DFT results

With PBE, we obtain for YbFe2O4 (space group R-3m) a calculated bandgap of 0.00 eV. When YbFe2O4 (R-3m) is measured, the optical gap is 0.1 eV (approximate, linear extrapolation of absorption coefficient, ~50 nm film on YSZ (111), optical absorption edge extrapolation).